DFT results

[DFT (PBE)] SeTeZr, 2D sheet: density of states within about 0.2 eV of the Fermi level = 0.215 states/eV per atom
[DFT (PBE)] GaSnY (P-62m): density of states within about 0.2 eV of the Fermi level = 0.445 states/eV per atom
[WC] CuFeP (P-62m), at a pressure of 6 GPa: density of states within about 0.2 eV of the Fermi level = 0.588 states/eV per atom, spin polarisation near the Fermi level = -1.47 %, largest spin moment on one atom = 1.722 μB
[DFT-LDA] CoFe7 (P-6m2), at a pressure of 4 GPa: density of states within about 0.2 eV of the Fermi level = 1.230 states/eV per atom
[revPBE] B2 CoGa (Pm-3m): density of states within about 0.2 eV of the Fermi level = 0.632 states/eV per atom, mean Fermi velocity = 2.450 10⁵ m/s
[PBE+D3(BJ)] BiBr2LaN2 (Pmm2) (remark: doubtful): density of states within about 0.2 eV of the Fermi level = 0.420 states/eV per atom
[DFT (PBEsol)] Nb2SSe3, 2D sheet, using the Re2SSe3 cell parameters: density of states within about 0.2 eV of the Fermi level = 0.935 states/eV per atom
[DFT (PBE)] Nb3NiZn (I4mm), +1.6% uniaxial strain along [100], other dimensions held: density of states within about 0.2 eV of the Fermi level = 0.703 states/eV per atom, energy relative to the unstrained cell = 2.222 meV/atom, uniaxial stress, positive in tension = 3.415 GPa
[LAK] NbO3Sn (Pm-3m): density of states within about 0.2 eV of the Fermi level = 0.398 states/eV per atom
[PW91] AuNbP2 (R-3m): density of states within about 0.2 eV of the Fermi level = 0.417 states/eV per atom, mean Fermi velocity = 3.638 10⁵ m/s
[DFT (PBE)] AgNiSn2 (P-3m1): density of states within about 0.2 eV of the Fermi level = 0.447 states/eV per atom, mean Fermi velocity = 7.531 10⁵ m/s, Drude plasma energy (mean over directions) = 6.261 eV, Drude plasma energy (in the basal plane) = 6.917 eV, Drude plasma energy (along c) = 4.682 eV, resistivity times mean free path, ρλ (mean over directions) = 10.95 10⁻¹⁶ Ω m²
[PW91] CHfNTi (P4/mmm), using the HfZrCN cell parameters: density of states within about 0.2 eV of the Fermi level = 0.339 states/eV per atom, mean Fermi velocity = 5.997 10⁵ m/s
[DFT (PBE)] Fe3CoAu2 (P3m1): density of states within about 0.2 eV of the Fermi level = 1.243 states/eV per atom, spin polarisation near the Fermi level = -72.36 %, largest spin moment on one atom = 2.707 μB
[DFT (PBEsol)] Fe2Mn2Ni3Pt (Amm2): density of states within about 0.2 eV of the Fermi level = 1.020 states/eV per atom, spin polarisation near the Fermi level = -18.34 %, largest spin moment on one atom = 3.073 μB
[DFT (PBE)] B2 BeCo: density of states within about 0.2 eV of the Fermi level = 0.953 states/eV per atom, mean Fermi velocity = 3.470 10⁵ m/s, largest spin moment on one atom = 0.368 μB
[AM05] N2VW (R-3m) (remark: doubtful): density of states within about 0.2 eV of the Fermi level = 0.741 states/eV per atom, mean Fermi velocity = 4.671 10⁵ m/s
[DFT (PBE)] Pt3Cu (Pmmm): density of states within about 0.2 eV of the Fermi level = 1.389 states/eV per atom
[SCAN] Cd3Ta (Pm-3m), -1% equibiaxial strain in (001): density of states within about 0.2 eV of the Fermi level = 0.340 states/eV per atom, mean Fermi velocity = 5.707 10⁵ m/s
[DFT (PBE)] S3SeWZr (P3m1): density of states within about 0.2 eV of the Fermi level = 0.285 states/eV per atom
[r2SCAN+D3(BJ)] dicalcium nitride (R-3m): density of states within about 0.2 eV of the Fermi level = 0.267 states/eV per atom, mean Fermi velocity = 5.165 10⁵ m/s
[rev-vdW-DF2] La3Tl (Pm-3m), -2.4% equibiaxial strain in (001): density of states within about 0.2 eV of the Fermi level = 1.250 states/eV per atom, mean Fermi velocity = 2.936 10⁵ m/s
[WC] Al2Ni (Immm): density of states within about 0.2 eV of the Fermi level = 0.264 states/eV per atom, mean Fermi velocity = 7.750 10⁵ m/s
[DFT-LDA] zirconium carbosulfide MAX phase: density of states within about 0.2 eV of the Fermi level = 0.203 states/eV per atom
[WC] kappa-Co3AlC (Pm-3m) (remark: doubtful): density of states within about 0.2 eV of the Fermi level = 0.516 states/eV per atom